First-principles data

r2SCAN+U predicts that the (111) surface of Sr2PbO4-type Mn₂GeO₄ (outermost layer 2 O, subsurface MnO) has a surface energy per unit area of 1.00 J/m2.

r2SCAN meta-GGA gives the (110) surface of Hf2Co3Si4 (Pbcn) (ending in Hf over Si) an E_vac − E_F of 4.50 eV.